Calculations on the reaction Ga(tfac)* + 2 F* → Ga vacancy + GaF2(tfac)(g) (tfac = trifluoroacetylacetonate) at a top Ga atom (originally bonded to 5 F) on GaF3(01-12), fivefold site (2.01 nm² supercell) with rev-vdW-DF2//r²SCAN+rVV10 (remark: not checked against measurements) yield a desorption energy of the etch product of 3.79 eV. With RPBE//r²SCAN+rVV10, we obtain for the reaction PbI2* → Pb vacancy + PbI2(g) at a top Pb atom (originally bonded to 7 F) on (111) surface of β-PbF2 (1.35 nm² supercell) (remark: not checked against measurements; may include a rearrangement of the surface; the vacancy's form may be peculiar to r2SCAN+rVV10) a desorption energy of the etch product of 1.45 eV.